Compound & Space group & Method & Result & experiment \\
\hline
HgCl & I4/mmm & HSE & calculated bandgap 3.31 eV & band gap 3.5 eV \\
Cu₃Fe₂CrO₆ & C2/m, No. 12 & r2SCAN+U & calculated min. direct gap 1.28 eV & - \\
ZrMnSi & P-62m, No. 189 & r²SCAN & magnetic moment 0.89 Bohr magnetons per atom & - \\
CuMn₂F₆ & P321, No. 150 & r²SCAN & enthalpy of formation -2.51 eV per atom & - \\
WIBr₂ & Amm2, No. 38 & HSE06+D3 & enthalpy of formation -0.30 eV per atom & - \\
rubidium tetrafluoroaluminate & I4/mcm, No. 140 & r²SCAN & magnetic moment 0.00 Bohr magnetons per atom & - \\
HgZn₂Cl₆ & C2/m, No. 12 & r2SCAN+rVV10 & magnetic moment 0.00 Bohr magnetons per atom & - \\
Li₂MgTi₃O₈ & R-3m, No. 166 & r2SCAN+U & volume 10.6 A^3/atom & - \\
strontium fluoroberyllate & I4₁/a, No. 88 & GGA-PBE & volume 12.8 A^3/atom & - \\
Tl₂CrVCl₆ & C2/m, No. 12 & r²SCAN & magnetic moment 0.00 Bohr magnetons per atom & - \\
Fe2P-type MnFeP & - & GGA-PBE & enthalpy of formation -0.55 eV per atom & - \\
BaGdTe₂I & Pnma, No. 62 & r2SCAN+rVV10 & enthalpy of formation -1.79 eV per atom & - \\
GdRu₂B₂ & Fddd, No. 70 & r²SCAN & volume 14.4 A^3/atom & - \\
Na2TiBr6 & R-3 & r2SCAN+rVV10 & volume 28.2 A^3/atom & - \\
KNbMoO₆ & P2₁/m, No. 11 & r²SCAN & enthalpy of formation -2.40 eV per atom & - \\
Na5Mn3O8 & P1 & r2SCAN+U & magnetic moment 0.00 Bohr magnetons per atom & - \\
Li2BaSrBr6 & Pm & BEEF-vdW & enthalpy of formation -1.99 eV per atom & - \\
LaBiV₂O₈ & I-4m2, No. 119 & r2SCAN+rVV10 & calculated bandgap 3.40 eV & - \\
TlTaO3 & Pm-3m & HSE & calculated min. direct gap 1.47 eV & - \\
ordered Cs₀.₅Li₀.₅FeO₂ & Pma2, No. 28 & r²SCAN & maximum local magnetic moment 3.49 μ_B; μ0M 0.00 T; energy of the lowest non-ferromagnetic order relative to the ferromagnetic state -430 meV per magnetic atom & - \\
Nb₂Ru & I4/mmm, No. 139 & r²SCAN & magnetic moment 0.00 Bohr magnetons per atom & - \\
Al₃CrO₆ & P-1, No. 2 & r2SCAN+U & enthalpy of formation -3.13 eV per atom & - \\
titanium aluminide & Pmma, No. 51 & r²SCAN & enthalpy of formation -0.42 eV per atom & TiAl (L10 (γ), P4/mmm): formation enthalpy -75.3 kJ/mol (298 K) \\
CeMgCo₄ & F-43m, No. 216 & GGA-PBE & density 7.64 g/cm³; E_compound − E_competing phases 7 meV per atom; cohesive energy (E_coh) 4.45 eV per atom; electronic DOS g(EF) 1.46 per eV per atom & - \\
NaCrO(SO₄) & C2/c, No. 15 & r2SCAN+U & volume 11.1 A^3/atom & - \\
NaBa2Ta3O10 & I-4m2 & r²SCAN & magnetic moment 0.00 Bohr magnetons per atom & - \\
GdHg₂Tl & Fm-3m, No. 225 & r²SCAN & enthalpy of formation -0.32 eV per atom & - \\
La₂FeVO₆ & P-1, No. 2 & r2SCAN+U & enthalpy of formation -3.03 eV per atom & - \\
Ca₃O(CN₂)₂ & P-3m1, No. 164 & PBEsol, on the structure from r2SCAN & electronic dielectric constant calculated with PBEsol 3.55 & - \\
LiSc2Mg2Ti2C & R-3m & r²SCAN & enthalpy of formation -0.22 eV per atom & - \\
tavorite lithium nickel fluorosulfate & - & r²SCAN & voltage averaged over the extraction of all lithium 5.07 V & - \\
lead dioxide & R-3m, No. 166 & r2SCAN+rVV10 & shear modulus G 36 GPa; elastic modulus (E) 95 GPa & - \\